We ran optB88-vdW//r2SCAN+rVV10 on Mo(CO)6 adsorbed on a full inhibitor layer of trimethoxy(phenyl)silane (bound by SiPh(OMe)3 + H* → SiC8H11O2* + CH4O; 2.1 per nm²), less one molecule per cell, on amorphous SiO2 with 4.1 OH per nm² (1.45 nm² cell) (remark: not checked against measurements; one patch of a glass that a learned potential made; the reference layer relaxed to a lower form; the slab has a lower form) and found that its molecular adsorption energy (negative if bound) is -0.96 eV.
We ran r2SCAN meta-GGA on a Ga atom (bonded to 4 O; 3.39 Å from the defect) at an O vacancy holding one H (charge -1; as H on metal; the missing O was bonded to 1 In, 1 Ga and 2 Zn; nearest metals Ga at 1.2 Å, Ga at 1.7 Å, Ga at 2.8 Å, Zn at 3.0 Å and In at 3.3 Å) in amorphous InGaZnO4 (cooled at 3 K/ps) (remark: not checked against measurements; a learned potential made the glass; it may ionize in a larger cell; metals trap two of the electrons, and in HSE06 such forms are almost never as stable as charge +1; without the cell's charged background, about 0.2 eV higher per unit of positive charge; with the core hole its sign may differ) and found that its Ga 1s binding energy shift in the initial-state approximation, relative to the Ga mean in the pristine film is -0.26 eV and its initial-state ΔBE(Ga 1s) vs. the same atom without the defect is 0.07 eV.
We ran transition-state theory on rev-vdW-DF2//r2SCAN+rVV10 on the reaction [C4H10N]H* + Ru(EtCp)2 → [C4H10N]Ru(EtCp)* + EtCpH (Ru(EtCp)2 = bis(ethylcyclopentadienyl)ruthenium) at a full inhibitor layer of butylamine (bound by BuNH2 → C4H11N*; 1.7 per nm²) on amorphous Si3N4 with surface densities of 4.3 NH2 and 4.3 NH per nm² (1.16 nm² cell, gas at 10 Pa) (remark: not checked against measurements; a spectator ligand has slipped on or left its metal; an unconfirmed saddle; its edge-sharing tetrahedra may be unusually reactive; one patch of a glass that a learned potential made; other bonds change too; the slab has a lower form; with estimated vibrations) and found that its log10 of the net rate per site in s⁻¹ at 150 °C, ignoring competing reactions is -29.3, its log10 of the net rate per site in s⁻¹ at 250 °C, ignoring competing reactions is -24.0 and its log10 of the net rate per site in s⁻¹ at 350 °C, ignoring competing reactions is -20.3.
When gaseous As(NCO)3⁻ (doublet, anion of: tris(isocyanato)arsine) is calculated with ωB97X-D3(BJ), the zero-point energy is 1.050 eV.
When the gas-phase dissociation PH2(OiPr)⁺ → PH(OiPr)⁺ + H is calculated with ωB97M-V//ωB97X-D3(BJ) (remark: not checked against measurements), the ΔE_diss(0 K) is 2.14 eV.
We ran r2SCAN + a Boltzmann size-effect model on Mg2Cu [Fddd] ((111) top surface, current in that plane and perpendicular to [1-10], single crystal with fully diffuse surfaces, with a the shortest axis and c the longest) (remark: not checked against measurements; its bulk resistivity comes from a calculation that missed its lab check) and found that its square-wire resistivity at 295 K and 5 nm linewidth is 45.7 μΩ cm, its square-wire resistivity at 295 K and 10 nm linewidth is 26.5 μΩ cm and its square-wire resistivity at 295 K and 20 nm linewidth is 16.7 μΩ cm.
We ran HSE06-D3(BJ)//r2SCAN+rVV10 on the reaction O-H* + WF6 → O-WF5* + HF at a full inhibitor layer of bis(dimethylamino)dimethylsilane (bound by SiMe2(NMe2)2 + H* → SiC4H12N* + C2H7N; 1.8 per nm²) on amorphous Al2O3 with 7.2 OH per nm² (1.11 nm² cell) (remark: not checked against measurements; one patch of a glass that a learned potential made; the slab has a lower form) and found that its ΔE_r for forming the adsorbed products from the non-interacting reactants is -0.68 eV and its energy of the separated products relative to the separated reactants is -1.25 eV.
We ran optB88-vdW//r2SCAN+rVV10 on the reaction Mo(CO)6 → Mo(CO)5* + CO* at a full inhibitor layer of trimethoxy(phenyl)silane (bound by SiPh(OMe)3 → SiC9H13O3* + ½ H2; 1.3 per nm²), less one molecule per cell, on bare Mo(110) surface (1.54 nm² cell) (remark: not checked against measurements) and found that its ΔE_r for forming the adsorbed products from the non-interacting reactants is -5.53 eV.
When N_O in amorphous In-Ga-Zn-O (In:Ga:Zn = 5:1:3) (at an O site originally bonded to Zn at 2.06 Å, In at 2.09 Å, In at 2.12 Å, In at 2.46 Å) is calculated with HISS (remark: a learned potential made the glass; not checked against measurements, and a related check on crystals missed; one site in one model), the ΔE for filling V_O with ½N2 (q = 0 → -1, E_F = E_CBM, negative if favorable) is 0.60 eV.
We ran transition-state theory on optB88-vdW//r2SCAN+rVV10 (no better than guessing on published processes) on the initial uptake of tetrakis(dimethylamido)hafnium after the inhibitor HCOOH (100 Pa; a layer with a one-molecule gap in each cell wherever it stays) on adsorbate-free W(110) against non-crystalline Si3N4 with 4.3 NH2 and 4.3 NH per square nanometre (precursor at 10 Pa) (remark: r2SCAN+rVV10 missed its lab check on sticking probabilities; first steps on ideal surfaces, not a film's selectivity; one patch of a glass that a learned potential made; the slab has a lower form; this approach missed its lab check on selectivity; uptake on Si3N4 is rough; uptake on W(110) may be too high) and found that its log10 of the uptake selectivity for W(110) over Si3N4 (ratio of rates) at 150 °C is -6.7 and its log10 of the uptake selectivity for W(110) over Si3N4 (ratio of rates) at 250 °C is -5.6.
We ran HSE06 hybrid DFT on a F_i center in bixbyite In2O3 (charge 0, spin 1/2, about C1 symmetry, nucleus: O with 4 In at 2.14 to 2.23 Å, 2.67 Å from the atom with the most spin) and found that its net p-electron spin within the atom's projector augmented-wave sphere is 0.055 electrons.
We ran LDA on r2SCAN+rVV10 geometries on a ferroelectric o-phase (Pca21) ZrO2 (111) layer between two grounded N-terminated MoN (0001) contacts (6 cation planes thick, NiAs-type MoN strained to fit the film, abrupt single-domain model, polarization counted from cubic fluorite) (remark: the same calculation in HSE06 missed its lab check; an electrode reconstructed; the film became distorted at an interface) and found that its conduction-band offset from the electrode Fermi level (P away from the interface) is 2.49 eV, its E_C − E_F at the interface that the polarisation points towards is 2.24 eV, its hole barrier height for polarization directed away from the interface is 1.32 eV and its Φ_p (P pointing toward the interface) is 1.57 eV.
We ran PBEsol + non-self-consistent spin-orbit coupling on rescaled r2SCAN geometries on an unsupported (111) film with a thickness of 0.78 nm, made of cubic RuAl [Pm-3m] (9 atomic layers, both faces Al-terminated, 300 K, current along [10-1]) (remark: not checked against measurements) and found that its width-normalized ballistic conductance is 5.13 G₀/nm, its specific ballistic conductance G_b/A is 0.514 ×10¹⁵ S/m², its (G_bal/A)/(G_bal/A)_bulk is 0.384 and its σ/σ_bulk (same constant τ) is 0.190.
We ran DFT (PBEsol) on the polar Pca2₁ phase of HfO2 with 3.12 cat.% V and N on 1.56% of anion sites (stress-free, one quasi-random Hf31VO63N cell, single domain, axis 1 the long one and 3 along the polarization as counted from fluorite) (remark: not checked against measurements) and found that its elastic modulus C44 is 86 GPa, its elastic modulus C55 is 79 GPa and its elastic modulus C66 is 126 GPa.
When an In atom (bonded to 5 O; 3.81 Å from the defect) at an O vacancy (charge 0; the missing O was bonded to 2 In and 2 Zn; nearest metals In at 1.8 Å, In at 2.2 Å, Zn at 2.4 Å, Zn at 3.0 Å and Zn at 3.4 Å) in amorphous InGaZnO_x (In/Ga/Zn molar ratio 1/1/4) is calculated with r2SCAN meta-GGA (remark: not checked against measurements; a learned potential made the glass; it may ionize in a larger cell; with the core hole its sign may differ), the In 1s binding energy shift in the initial-state approximation, relative to the In mean in the pristine film is 0.04 eV and the initial-state ΔBE(In 1s) vs. the same atom without the defect is -0.08 eV.
When a Rh_Zn center in ZnO (net spin 1 μB at charge +2 and 2 μB at charge +1) is calculated with r2SCAN meta-GGA (remark: from an extrapolated curve; such barriers missed their lab check, and real ones can be far lower), the classical electron-capture energy barrier from the crossing of the configuration-coordinate curves, initial charge +2 is 0.03 eV, the Marcus barrier for electron capture in charge state +2 is 0.05 eV and the E_b (Marcus), hole capture, q = +1 is 0.13 eV.
We ran BEEF-vdW on rescaled rev-vdW-DF2 geometries on I_Si in the surface plane of C54-TiSi2(111) (Si termination) (axes a < b < c, I relaxes off the site) (remark: the same calculation in rev-vdW-DF2 missed its lab check on pure metals; the clean surface is partly reconstructed) and found that its substitution energy of I for Si (I referenced to gas-phase HI minus ½ H2, Si to solid Si) is -1.42 eV and its energy of the impurity at this site relative to the same kind of site 4.4 Å deep (negative means more stable here) is -4.35 eV.
We ran LC-ωPBE-D3(BJ)/SMD//B3LYP-D4 with no outer waters on the aqueous half-reaction [Fe(OH)3(H2O)3] + H⁺ + e⁻ ⇌ [Fe(OH)2(H2O)3] + H2O (remark: the same calculation in ωB97M-V/SMD missed its lab check; the method's mean absolute error on like measurements is 0.44 V) and found that its standard redox potential (vs. SHE) is 0.95 V.
We ran DD-r2SCAN on the C_Si-Au_Si complex in Si (net spin 0 μB at charge +1 and 1 μB at charge 0) (remark: from an extrapolated curve; such barriers missed their lab check, and real ones can be far lower) and found that its classical electron-capture energy barrier from the crossing of the configuration-coordinate curves, initial charge +1 is 1.72 eV.
When an O atom (bonded to 3 In; 3.22 Å from the defect) at interstitial H (charge +1; as a hydroxyl; nearest metals Zn at 2.5 Å, In at 2.7 Å, In at 2.8 Å, In at 3.2 Å and In at 3.2 Å) in amorphous In-Ga-Zn oxide (In:Ga:Zn = 2:1:1) is calculated with r2SCAN meta-GGA (remark: such values missed their lab check; a learned potential made the glass), the ¹⁷O C_Q is 6.20 MHz and the asymmetry η_Q of the quadrupole coupling tensor is 0.75.
We ran r2SCAN-D4/SMD//B3LYP-D4 with 12 explicit outer waters on the aqueous half-reaction [MoF5(H2O)] + e⁻ ⇌ [MoF5(H2O)]⁻ (remark: the method's mean absolute error on like measurements is 0.30 V) and found that its standard redox potential (vs. SHE) is 0.53 V.
When a Ga dangling bond backed by two As atoms and one O atom near the Al2O3 interface with the cation-terminated (001) face of In0.5Ga0.5As (0.5 Å into the In0.5Ga0.5As from interface 2, the lower cation-terminated (001) face of In0.5Ga0.5As against Al2O3, total charge 0, reaction: Ga• + HCl → Ga-Cl + H) is calculated with HISS (remark: one path at one site in one model; the dangling bond's spin starts on another atom; the released atom ends up bonded, not free; not checked against measurements), the E_a (forward) is 0.16 eV.
We ran DD-PBE0 on F_O in amorphous In-Ga-Zn-O (In:Ga:Zn = 2:1:2) (at an O site originally bonded to Zn at 1.97 Å, In at 2.04 Å, In at 2.09 Å, Fermi level at the conduction band minimum, against ½F2 and ½O2) (remark: a learned potential made the glass; not checked against measurements; one site in one model) and found that its E_f (q = +1) is -1.09 eV and its E_f (q = -1) is 1.15 eV.
We ran r2SCAN+rVV10 with HSE06 band edges on a Fe_B center in hexagonal BN (with the pure elements as reservoirs) (remark: not converged with the cell's size; not checked against measurements) and found that its E_form (E_F at midgap) is 5.92 eV and its favored charge state for the Fermi level at the gap center is 0.00 e.